Relaxed structures from a DFT study of these cases:
- a C vacancy with added H near the interface of SiO2 on the polar faces of 4H-SiC
- a C vacancy near the interface of SiO2 on the polar faces of 4H-SiC

They can include metastable forms and reference structures, such as a clean host or a free molecule. Learned potentials proposed many of the starting structures, and made any amorphous part.

A periodic cell (C90H9O63Si120, charge -1), relaxed in r2SCAN:
282
Lattice="11.0972 0 0 -0.4268 11.089 0 -0.8096 0.6209 25.9901" pbc="T T T"
C 4.063 4.633 0.489
C 4.932 1.632 0.628
C 3.173 7.622 0.612
C 10.852 0.105 0.745
C 7.963 1.036 0.718
C 1.886 2.377 0.738
C 0.973 5.297 0.714
C 6.162 6.86 0.681
C 8.279 9.022 0.686
C 2.318 10.555 0.738
C 10.015 3.047 0.767
C 7.035 3.887 0.756
C 9.185 6.063 0.799
C 0.183 8.284 0.785
C 5.306 9.811 0.764
Si 3.625 2.895 1.217
Si 2.756 5.851 1.158
Si 6.599 2.171 1.328
Si 5.742 5.128 1.278
Si 7.856 7.317 1.342
Si 4.881 8.081 1.318
Si 1.895 8.813 1.327
Si 7.036 10.316 1.257
Si 4.035 11.038 1.343
Si 1.459 0.656 1.362
Si 0.606 3.574 1.368
Si 8.74 4.315 1.374
Si -0.224 6.581 1.423
Si 9.985 9.494 1.367
Si 9.635 1.358 1.478
C 3.621 2.897 3.138
C 2.753 5.842 3.107
C 1.468 0.663 3.238
C 6.599 2.149 3.211
C 0.619 3.604 3.242
C 8.74 4.357 3.242
C 5.733 5.112 3.174
C 7.878 7.317 3.222
C 4.883 8.067 3.198
C 1.904 8.8 3.212
C 10.001 9.517 3.246
C 7.038 10.307 3.173
C 4.036 11.03 3.218
C 9.607 1.381 3.309
C -0.219 6.569 3.274
Si 6.174 0.425 3.839
Si 3.183 1.174 3.833
Si 5.313 3.388 3.818
Si 2.339 4.126 3.801
Si 7.442 5.592 3.846
Si 4.452 6.338 3.814
Si 1.499 7.068 3.842
Si 6.594 8.568 3.831
Si 3.607 9.296 3.844
Si 0.213 1.891 3.91
Si 8.309 2.632 3.866
Si 10.449 4.841 3.882
Si 9.584 7.801 3.884
Si 0.621 10.022 3.871
Si 8.728 10.748 3.891
C 6.172 0.417 5.725
C 3.182 1.169 5.726
C 8.318 2.636 5.734
C 5.317 3.385 5.708
C 2.339 4.131 5.701
C 7.448 5.595 5.734
C 4.459 6.342 5.717
C 1.497 7.068 5.736
C 6.592 8.566 5.73
C 3.605 9.287 5.727
C 0.203 1.893 5.783
C 10.451 4.847 5.757
C 9.588 7.805 5.764
C 0.623 10.025 5.763
C 8.724 10.754 5.771
Si 6.61 2.15 6.324
Si 3.605 2.902 6.338
Si 4.029 11.006 6.342
Si 1.484 0.665 6.4
Si 9.58 1.396 6.388
Si 0.646 3.624 6.381
Si 8.738 4.362 6.368
Si 5.735 5.11 6.357
Si 2.768 5.839 6.381
Si -0.211 6.574 6.373
Si 7.867 7.327 6.368
Si 4.886 8.066 6.373
Si 1.909 8.791 6.386
Si 10.012 9.53 6.403
Si 7.012 10.282 6.398
C 6.616 2.154 8.178
C 3.606 2.898 8.211
C 8.746 4.36 8.24
C 5.736 5.115 8.236
C -0.204 6.577 8.246
C 7.864 7.338 8.242
C 4.016 10.996 8.214
C 1.48 0.665 8.285
C 9.57 1.396 8.262
C 0.661 3.619 8.256
C 2.773 5.83 8.276
C 4.886 8.073 8.27
C 1.909 8.787 8.273
C 10.009 9.537 8.284
C 7.003 10.295 8.29
Si 4.899 1.65 8.689
Si 7.008 3.871 8.841
Si 9.169 6.116 8.838
Si 7.85 0.943 8.93
Si 1.94 2.388 8.94
Si 10.054 3.108 8.861
Si 4.053 4.586 8.932
Si 1.067 5.337 8.917
Si 6.162 6.839 8.901
Si 3.191 7.555 8.926
Si 0.198 8.297 8.91
Si 8.287 9.06 8.915
Si 5.289 9.809 8.937
Si 2.324 10.514 8.92
Si -0.669 11.272 8.919
H 4.983 1.645 10.155
C 10.086 3.098 10.721
C 7.04 3.91 10.687
C 9.174 6.134 10.687
C 7.778 0.991 10.849
C 2.005 2.373 10.833
C 4.081 4.525 10.826
C 1.072 5.327 10.823
C 6.157 6.864 10.798
C 3.193 7.537 10.831
C 0.178 8.283 10.798
C 8.267 9.076 10.807
C 5.242 9.875 10.848
C 2.263 10.468 10.804
C -0.701 11.286 10.809
Si 8.77 4.367 11.125
Si 1.468 0.673 11.416
Si 5.777 5.101 11.399
Si -0.244 6.551 11.406
Si 7.879 7.316 11.398
Si 1.885 8.765 11.432
Si 10 9.548 11.405
Si 9.545 1.45 11.466
Si 0.681 3.588 11.459
Si 2.804 5.774 11.457
Si 4.878 8.103 11.478
Si 6.969 10.331 11.454
Si 6.508 2.33 11.588
Si 3.895 2.636 11.626
Si 3.86 11.088 11.607
C 8.766 4.328 12.853
C 1.497 0.662 13.287
C 5.839 5.069 13.299
C -0.267 6.526 13.308
C 7.914 7.272 13.296
C 1.884 8.773 13.314
C 10.021 9.554 13.277
C 7.02 10.282 13.347
C 9.6 1.449 13.441
C 0.602 3.608 13.419
C 2.808 5.827 13.368
C 4.924 8.045 13.424
C 6.679 2.182 13.524
C 4.014 10.929 13.52
C 3.632 2.888 13.579
Si 7.665 5.436 13.819
Si 8.395 2.877 13.943
Si 10.233 4.787 13.863
Si 4.57 6.284 13.938
Si 1.443 7.044 13.904
Si 9.611 7.809 13.859
Si 0.626 10.03 13.9
Si 8.734 10.777 13.94
Si 6.176 0.417 14.019
Si 3.182 1.127 14.03
Si 0.243 1.859 13.998
Si 5.383 3.406 14.044
Si 6.666 8.524 13.972
Si 2.289 4.16 14.061
Si 3.561 9.189 14.079
C 8.784 4.432 15.18
H 1.288 7.098 15.353
O 9.546 7.943 15.496
O 6.064 0.377 15.64
O 4.776 6.174 15.584
O 6.99 8.557 15.612
O 0.658 10.189 15.555
O 8.738 10.516 15.579
O 2.938 1.002 15.663
O 0.411 1.64 15.672
O 5.569 3.664 15.676
O 2.003 4.471 15.682
O 3.305 8.882 15.693
Si 8.489 9.002 16.139
Si 1.505 0.524 16.247
H 8.778 4.493 16.265
Si 5.187 4.947 16.571
H 10.389 1.749 17.088
Si 2.391 5.111 17.12
Si 6.219 0.729 17.183
O 2.41 6.728 17.165
Si 3.063 8.215 17.153
O 7.442 1.771 17.34
O 3.88 4.578 17.456
O 6.255 5.337 17.721
O 8.739 8.952 17.715
O 4.883 1.45 17.775
O 4.529 8.155 17.831
O 6.069 10.4 17.936
O 1.186 11.489 17.855
O 10.018 1.555 17.963
O 2.089 9.094 18.11
O 1.485 4.538 18.339
Si 8.601 2.157 18.392
O 8.699 3.779 18.538
O 8.94 6.482 18.724
Si 5.56 9.05 18.676
Si 8.378 7.989 18.955
Si 1.468 10.321 18.962
O 6.768 8.059 19.089
Si 4.562 2.211 19.169
O 2.997 2.584 19.315
Si 5.873 5.047 19.305
O 5.491 3.483 19.442
Si 8.691 5.078 19.504
Si 1.877 3.681 19.666
O 0.055 10.007 19.673
O 8.163 1.451 19.786
H 4.822 5.921 19.817
O 4.823 9.528 20.022
O 0.527 2.975 20.225
O 7.227 5.229 20.182
O 2.49 10.68 20.194
O 4.976 1.153 20.314
O 9.034 8.591 20.293
O 9.807 4.866 20.649
Si 4.045 10.76 20.692
Si 10.079 9.693 20.833
O 2.425 4.647 20.882
Si 8.664 1.169 21.287
Si -0.519 3.6 21.306
O 9.249 10.99 21.33
O 9.511 2.481 21.742
O 1.047 6.704 21.747
O -0.241 9.031 22.093
O 7.344 0.931 22.215
Si 1.646 5.253 22.173
O 4.506 10.667 22.246
O 0.406 4.225 22.507
Si 0.191 7.637 22.756
Si 5.619 11.524 23.072
O 9.962 6.792 23.192
O 2.531 5.526 23.502
O 5.226 1.581 23.831
O 1.141 7.91 24.045
O 8.832 4.457 24.085
O 4.092 3.701 24.204
O 2.623 1.576 24.347
O 9.775 2.031 24.308
O 5.084 5.987 24.295
O 3.937 8.176 24.254
O 6.677 8.247 24.259
O 2.385 10.109 24.316
O 8.708 10.375 24.317
O 6.16 10.654 24.308
O 0 11.232 24.315
Si 9.589 5.874 24.461
Si 3.678 5.179 24.597
Si 4.07 2.207 24.74
Si 5.324 7.511 24.806
Si 2.443 8.556 24.757
Si 7.318 9.668 24.827
Si 1.5 11.313 24.888
Si 9.635 11.622 24.874
Si 8.802 3.119 25.033
O 7.452 2.135 25.307
O -0.094 5.663 25.272
O 8.546 6.763 25.338
H 0.992 3.01 25.633
H 6.259 4.498 25.652
H -0.65 8.858 25.68
H 4.465 10.441 25.662

A periodic cell (C90H9O63Si120, net moment 1 μB), relaxed in r2SCAN:
282
Lattice="11.0972 0 0 -0.4268 11.089 0 -0.8096 0.6209 25.9901" pbc="T T T"
C 4.063 4.632 0.491
C 4.93 1.632 0.629
C 3.172 7.621 0.611
C 10.851 0.104 0.745
C 7.963 1.034 0.716
C 1.885 2.377 0.74
C 0.973 5.296 0.713
C 6.162 6.859 0.68
C 8.279 9.02 0.685
C 2.317 10.554 0.738
C 10.014 3.046 0.768
C 7.035 3.885 0.757
C 9.185 6.062 0.8
C 0.182 8.282 0.786
C 5.305 9.81 0.763
Si 3.625 2.895 1.215
Si 2.755 5.85 1.154
Si 6.598 2.17 1.324
Si 5.742 5.127 1.275
Si 7.856 7.316 1.338
Si 4.881 8.079 1.313
Si 1.894 8.812 1.322
Si 7.036 10.314 1.25
Si 4.034 11.037 1.339
Si 1.458 0.655 1.359
Si 0.605 3.573 1.367
Si 8.739 4.313 1.372
Si -0.225 6.579 1.422
Si 9.984 9.493 1.362
Si 9.635 1.357 1.476
C 3.62 2.896 3.141
C 2.752 5.84 3.108
C 1.467 0.662 3.24
C 6.599 2.147 3.211
C 0.618 3.603 3.246
C 8.739 4.355 3.244
C 5.733 5.109 3.175
C 7.878 7.315 3.222
C 4.883 8.064 3.195
C 1.902 8.798 3.21
C 10.001 9.516 3.246
C 7.038 10.305 3.171
C 4.035 11.028 3.218
C 9.606 1.381 3.311
C -0.22 6.567 3.277
Si 6.175 0.422 3.832
Si 3.183 1.173 3.829
Si 5.313 3.385 3.814
Si 2.338 4.124 3.799
Si 7.442 5.59 3.842
Si 4.451 6.335 3.807
Si 1.498 7.067 3.838
Si 6.593 8.566 3.823
Si 3.606 9.292 3.834
Si 0.212 1.89 3.908
Si 8.308 2.63 3.863
Si 10.448 4.839 3.881
Si 9.584 7.8 3.879
Si 0.62 10.021 3.866
Si 8.728 10.746 3.885
C 6.173 0.413 5.722
C 3.183 1.168 5.729
C 8.315 2.633 5.738
C 5.318 3.382 5.711
C 2.339 4.128 5.707
C 7.447 5.593 5.737
C 4.457 6.337 5.715
C 1.495 7.067 5.738
C 6.591 8.563 5.727
C 3.604 9.28 5.72
C 0.203 1.892 5.787
C 10.448 4.845 5.764
C 9.588 7.804 5.765
C 0.624 10.026 5.765
C 8.725 10.753 5.77
Si 6.607 2.143 6.319
Si 3.608 2.9 6.336
Si 4.031 10.997 6.324
Si 1.485 0.665 6.396
Si 9.579 1.393 6.383
Si 0.645 3.623 6.379
Si 8.734 4.358 6.367
Si 5.734 5.107 6.35
Si 2.766 5.839 6.374
Si -0.213 6.574 6.369
Si 7.867 7.326 6.36
Si 4.885 8.06 6.36
Si 1.908 8.79 6.378
Si 10.012 9.53 6.396
Si 7.014 10.278 6.386
C 6.609 2.144 8.184
C 3.614 2.897 8.224
C 8.738 4.356 8.25
C 5.733 5.112 8.239
C -0.208 6.579 8.249
C 7.865 7.337 8.24
C 4.021 10.978 8.195
C 1.484 0.67 8.292
C 9.569 1.394 8.265
C 0.66 3.619 8.266
C 2.767 5.833 8.278
C 4.886 8.062 8.262
C 1.908 8.791 8.274
C 10.012 9.54 8.283
C 7.007 10.289 8.285
Si 4.896 1.625 8.685
Si 6.995 3.86 8.836
Si 9.165 6.115 8.833
Si 7.848 0.935 8.919
Si 1.947 2.394 8.932
Si 10.05 3.106 8.859
Si 4.048 4.598 8.919
Si 1.061 5.342 8.915
Si 6.166 6.835 8.892
Si 3.189 7.56 8.918
Si 0.198 8.301 8.905
Si 8.293 9.057 8.908
Si 5.297 9.79 8.911
Si 2.335 10.518 8.904
Si -0.666 11.273 8.915
H 4.915 1.488 10.146
C 10.081 3.097 10.725
C 6.99 3.872 10.695
C 9.164 6.128 10.686
C 7.763 0.978 10.846
C 4.062 4.608 10.835
C 1.063 5.34 10.828
C 6.168 6.853 10.794
C 3.19 7.562 10.829
C 0.186 8.298 10.798
C 8.283 9.075 10.806
C 5.284 9.807 10.83
C 2.309 10.511 10.803
C -0.687 11.297 10.812
C 2.032 2.393 10.851
Si 8.748 4.358 11.121
Si 1.483 0.685 11.426
Si 5.781 5.119 11.408
Si -0.254 6.562 11.408
Si 7.883 7.318 11.399
Si 1.891 8.788 11.433
Si 10.008 9.556 11.408
Si 9.544 1.451 11.473
Si 0.663 3.612 11.474
Si 2.773 5.832 11.471
Si 4.889 8.071 11.479
Si 6.989 10.31 11.454
Si 6.487 2.279 11.585
Si 3.778 2.897 11.647
Si 3.965 10.942 11.59
C 8.742 4.337 12.847
C 1.486 0.681 13.288
C 5.822 5.085 13.303
C -0.282 6.538 13.311
C 7.904 7.281 13.297
C 1.875 8.795 13.312
C 10.015 9.566 13.28
C 7.012 10.289 13.346
C 9.582 1.458 13.448
C 0.58 3.625 13.425
C 2.787 5.856 13.381
C 4.916 8.057 13.424
C 6.634 2.191 13.499
C 4.009 10.954 13.492
C 3.595 2.938 13.583
Si 7.648 5.448 13.821
Si 8.371 2.889 13.933
Si 10.208 4.799 13.864
Si 1.422 7.072 13.916
Si 9.598 7.822 13.865
Si 0.617 10.048 13.906
Si 8.725 10.782 13.948
Si 6.168 0.424 14.019
Si 3.164 1.149 14.022
Si 0.228 1.875 14.007
Si 4.555 6.303 13.951
Si 6.659 8.531 13.979
Si 5.363 3.431 14.059
Si 2.247 4.202 14.091
Si 3.548 9.199 14.082
C 8.751 4.433 15.175
H 1.264 7.142 15.363
O 9.536 7.954 15.498
O 6.05 0.396 15.633
O 2.943 1.02 15.649
O 4.769 6.185 15.588
O 6.982 8.565 15.614
O 0.658 10.211 15.556
O 8.727 10.523 15.582
O 0.417 1.66 15.671
O 5.552 3.674 15.681
O 1.952 4.507 15.699
O 3.301 8.904 15.69
Si 8.479 9.011 16.151
Si 1.509 0.543 16.254
H 8.741 4.486 16.261
Si 5.171 4.96 16.584
H 10.392 1.781 17.107
Si 2.367 5.137 17.14
Si 6.215 0.739 17.186
O 2.401 6.752 17.161
Si 3.06 8.237 17.16
O 7.443 1.777 17.331
O 3.855 4.586 17.446
O 6.24 5.348 17.726
O 8.732 8.959 17.722
O 4.88 1.458 17.774
O 4.528 8.167 17.822
O 6.068 10.403 17.921
O 1.193 11.511 17.856
O 10.012 1.559 17.969
O 2.086 9.121 18.105
Si 8.594 2.164 18.397
O 1.471 4.563 18.359
O 8.69 3.787 18.53
O 8.931 6.488 18.721
Si 5.557 9.06 18.677
Si 8.372 7.993 18.964
Si 1.462 10.339 18.97
O 6.762 8.067 19.09
Si 4.552 2.219 19.171
O 2.987 2.595 19.302
Si 5.868 5.056 19.317
O 5.48 3.493 19.436
Si 8.689 5.083 19.505
Si 1.87 3.689 19.679
O 0.044 10.022 19.665
O 8.15 1.456 19.786
H 4.816 5.931 19.824
O 4.812 9.544 20.012
O 0.522 2.977 20.23
O 7.225 5.233 20.185
O 2.481 10.692 20.201
O 4.966 1.164 20.316
O 9.032 8.597 20.296
O 9.807 4.87 20.645
Si 4.037 10.771 20.697
Si 10.076 9.702 20.834
O 2.426 4.646 20.894
Si 8.656 1.175 21.288
Si -0.525 3.604 21.311
O 9.244 10.998 21.328
O 9.5 2.489 21.741
O 1.045 6.707 21.748
O -0.237 9.037 22.087
O 7.338 0.933 22.215
Si 1.641 5.257 22.181
O 4.503 10.67 22.246
O 0.398 4.231 22.511
Si 0.189 7.643 22.755
Si 5.616 11.525 23.075
O 9.959 6.799 23.193
O 2.525 5.529 23.51
O 5.225 1.579 23.837
O 1.137 7.915 24.045
O 8.832 4.459 24.087
O 4.089 3.701 24.204
O 2.618 1.578 24.348
O 9.776 2.032 24.307
O 5.083 5.984 24.296
O 3.937 8.175 24.253
O 6.679 8.244 24.258
O 2.39 10.111 24.318
O 8.707 10.374 24.316
O 6.159 10.651 24.309
O -0.001 11.229 24.315
Si 9.588 5.876 24.46
Si 3.677 5.179 24.597
Si 4.066 2.208 24.739
Si 5.324 7.509 24.802
Si 2.443 8.556 24.753
Si 7.318 9.665 24.823
Si 1.498 11.312 24.886
Si 9.634 11.621 24.871
Si 8.803 3.119 25.031
O 7.454 2.133 25.308
O -0.096 5.662 25.273
O 8.546 6.764 25.341
H 0.991 3.01 25.635
H 6.26 4.498 25.652
H -0.652 8.854 25.68
H 4.463 10.441 25.661

A periodic cell (C90H9O63Si120, charge +1), relaxed in r2SCAN:
282
Lattice="11.0972 0 0 -0.4268 11.089 0 -0.8096 0.6209 25.9901" pbc="T T T"
C 4.069 4.63 0.491
C 4.936 1.629 0.628
C 3.18 7.618 0.611
C 10.858 0.1 0.743
C 7.969 1.031 0.714
C 1.892 2.374 0.739
C 0.979 5.294 0.712
C 6.169 6.856 0.68
C 8.286 9.016 0.685
C 2.324 10.551 0.736
C 10.02 3.043 0.766
C 7.042 3.883 0.756
C 9.192 6.059 0.799
C 0.19 8.279 0.786
C 5.311 9.807 0.763
Si 2.762 5.848 1.149
Si 3.631 2.893 1.21
Si 7.043 10.311 1.243
Si 6.604 2.167 1.318
Si 5.748 5.125 1.27
Si 7.862 7.313 1.334
Si 4.888 8.076 1.309
Si 1.902 8.809 1.319
Si 4.04 11.034 1.334
Si 1.465 0.652 1.353
Si 0.611 3.57 1.361
Si 8.746 4.311 1.367
Si -0.217 6.577 1.419
Si 9.991 9.489 1.358
Si 9.643 1.353 1.47
C 3.626 2.893 3.14
C 2.759 5.839 3.109
C 1.474 0.659 3.239
C 6.606 2.144 3.21
C 0.624 3.601 3.244
C 8.746 4.353 3.242
C 5.739 5.107 3.175
C 7.885 7.311 3.223
C 4.889 8.061 3.197
C 1.91 8.796 3.212
C 10.009 9.512 3.246
C 7.045 10.301 3.169
C 4.042 11.025 3.216
C 9.614 1.377 3.308
C -0.213 6.564 3.278
Si 6.182 0.419 3.823
Si 3.19 1.17 3.821
Si 5.319 3.383 3.806
Si 2.344 4.123 3.791
Si 7.447 5.587 3.837
Si 4.457 6.333 3.804
Si 1.505 7.065 3.835
Si 6.6 8.563 3.817
Si 3.613 9.291 3.831
Si 0.22 1.887 3.899
Si 8.317 2.628 3.853
Si 10.454 4.837 3.875
Si 9.59 7.797 3.874
Si 0.627 10.018 3.861
Si 8.735 10.743 3.877
C 6.182 0.409 5.718
C 3.19 1.165 5.727
C 8.327 2.632 5.73
C 5.324 3.378 5.71
C 2.343 4.128 5.705
C 7.452 5.589 5.738
C 4.464 6.335 5.72
C 1.502 7.067 5.742
C 6.598 8.559 5.727
C 3.612 9.281 5.724
C 0.212 1.89 5.784
C 10.453 4.844 5.765
C 9.593 7.801 5.765
C 0.63 10.023 5.765
C 8.733 10.749 5.768
Si 6.621 2.14 6.298
Si 3.61 2.898 6.322
Si 5.739 5.103 6.345
Si 4.041 10.999 6.318
Si 1.492 0.662 6.386
Si 9.59 1.39 6.37
Si 0.649 3.622 6.369
Si 8.739 4.355 6.359
Si 2.772 5.837 6.37
Si -0.208 6.573 6.365
Si 7.873 7.322 6.354
Si 4.893 8.059 6.356
Si 1.916 8.791 6.376
Si 10.019 9.526 6.388
Si 7.022 10.273 6.375
C 6.632 2.137 8.163
C 3.61 2.894 8.216
C 5.735 5.104 8.247
C 7.868 7.33 8.24
C 4.035 10.988 8.203
C 1.491 0.667 8.292
C 9.584 1.389 8.258
C 0.66 3.62 8.262
C 8.74 4.352 8.254
C 2.772 5.831 8.285
C -0.204 6.578 8.251
C 4.893 8.064 8.268
C 1.918 8.795 8.282
C 10.017 9.534 8.283
C 7.017 10.282 8.284
Si 4.915 1.643 8.657
Si 10.052 3.102 8.85
Si 6.997 3.845 8.822
Si 9.169 6.111 8.828
Si 7.87 0.924 8.893
Si 1.938 2.393 8.914
Si 4.045 4.585 8.91
Si 1.063 5.341 8.911
Si 6.169 6.829 8.889
Si 3.197 7.558 8.916
Si 0.206 8.3 8.9
Si 8.3 9.046 8.902
Si 5.307 9.795 8.905
Si 2.351 10.527 8.899
Si -0.658 11.264 8.906
H 5.002 1.627 10.109
C 10.065 3.088 10.722
C 6.955 3.816 10.699
C 9.158 6.111 10.685
C 7.828 0.936 10.834
C 1.959 2.391 10.846
C 4.057 4.551 10.845
C 1.059 5.336 10.83
C 6.162 6.836 10.798
C 3.199 7.554 10.834
C 0.201 8.301 10.799
C 8.29 9.05 10.806
C 5.292 9.84 10.837
C 2.353 10.552 10.812
C -0.675 11.277 10.81
Si 8.74 4.343 11.119
Si 1.47 0.675 11.434
Si 5.768 5.093 11.417
Si -0.254 6.56 11.409
Si 7.882 7.3 11.403
Si 1.906 8.792 11.439
Si 10.012 9.542 11.412
Si 9.585 1.434 11.476
Si 0.623 3.622 11.478
Si 2.765 5.822 11.48
Si 4.891 8.068 11.488
Si 7.016 10.282 11.462
Si 6.663 2.195 11.593
Si 3.992 10.961 11.625
Si 3.589 2.901 11.669
C 8.732 4.329 12.846
C 1.483 0.677 13.293
C 5.815 5.075 13.301
C -0.285 6.536 13.312
C 7.901 7.27 13.301
C 1.879 8.798 13.314
C 10.016 9.558 13.282
C 0.566 3.624 13.43
C 2.782 5.854 13.386
C 4.916 8.055 13.43
C 7.018 10.279 13.351
C 9.583 1.451 13.453
C 6.627 2.175 13.478
C 4.013 10.965 13.496
C 3.57 2.934 13.584
Si 7.64 5.441 13.825
Si 8.378 2.888 13.942
Si 10.199 4.799 13.868
Si 1.418 7.073 13.92
Si 9.595 7.816 13.873
Si 0.613 10.043 13.916
Si 6.177 0.41 14.034
Si 3.152 1.143 14.041
Si 0.226 1.872 14.021
Si 5.351 3.427 14.047
Si 4.551 6.298 13.957
Si 6.663 8.521 13.99
Si 8.731 10.772 13.959
Si 2.224 4.212 14.11
Si 3.547 9.191 14.093
C 8.741 4.428 15.177
H 1.262 7.15 15.367
O 9.534 7.946 15.502
O 6.06 0.404 15.638
O 4.78 6.171 15.585
O 6.985 8.56 15.619
O 0.655 10.21 15.561
O 8.731 10.514 15.588
O 2.941 1.01 15.66
O 0.422 1.66 15.678
O 5.54 3.651 15.663
O 1.928 4.514 15.708
O 3.305 8.913 15.694
Si 8.482 9.004 16.167
Si 1.504 0.537 16.274
H 8.729 4.474 16.263
Si 5.17 4.939 16.582
H 10.406 1.803 17.137
Si 6.225 0.737 17.202
Si 2.363 5.138 17.153
O 2.412 6.753 17.15
Si 3.067 8.239 17.171
O 7.45 1.778 17.331
O 3.848 4.569 17.429
O 6.245 5.322 17.714
O 8.739 8.954 17.732
O 4.884 1.449 17.779
O 4.539 8.167 17.816
O 6.082 10.395 17.916
O 1.192 11.505 17.869
O 10.013 1.544 17.981
O 2.091 9.122 18.106
Si 8.598 2.162 18.408
O 1.472 4.569 18.371
O 8.704 3.785 18.523
O 8.937 6.483 18.72
Si 5.566 9.056 18.681
Si 8.378 7.985 18.976
Si 1.461 10.331 18.986
O 6.766 8.058 19.09
Si 4.551 2.212 19.178
O 2.987 2.594 19.295
Si 5.876 5.044 19.314
O 5.483 3.484 19.431
Si 8.7 5.077 19.506
Si 1.873 3.686 19.689
O 0.042 10.007 19.666
O 8.143 1.458 19.791
H 4.822 5.926 19.805
O 4.813 9.544 20.008
O 0.526 2.972 20.234
O 7.232 5.224 20.178
O 2.481 10.682 20.213
O 4.961 1.158 20.323
O 9.032 8.588 20.308
O 9.815 4.866 20.646
Si 4.038 10.763 20.707
Si 10.077 9.696 20.843
O 2.433 4.642 20.9
Si 8.657 1.172 21.293
Si -0.52 3.6 21.318
O 9.246 10.997 21.323
O 9.501 2.487 21.742
O 1.051 6.705 21.748
O -0.232 9.037 22.093
O 7.342 0.927 22.219
Si 1.646 5.256 22.186
O 4.511 10.659 22.251
O 0.404 4.228 22.515
Si 0.195 7.641 22.757
Si 5.621 11.518 23.081
O 9.965 6.796 23.192
O 2.53 5.531 23.513
O 5.229 1.574 23.837
O 1.142 7.913 24.048
O 8.836 4.457 24.086
O 4.093 3.698 24.202
O 2.621 1.576 24.348
O 9.782 2.029 24.305
O 5.092 5.98 24.298
O 3.944 8.171 24.253
O 6.687 8.239 24.257
O 2.399 10.108 24.317
O 8.714 10.37 24.314
O 6.164 10.647 24.316
O 0.005 11.223 24.313
Si 9.594 5.874 24.458
Si 3.684 5.177 24.595
Si 4.07 2.205 24.735
Si 2.45 8.553 24.75
Si 5.332 7.505 24.799
Si 7.326 9.66 24.821
Si 1.505 11.309 24.881
Si 9.64 11.617 24.867
Si 8.808 3.116 25.027
O 7.459 2.13 25.307
O -0.089 5.657 25.273
O 8.556 6.765 25.342
H 0.998 3.007 25.634
H 6.265 4.497 25.651
H -0.643 8.851 25.681
H 4.469 10.435 25.661
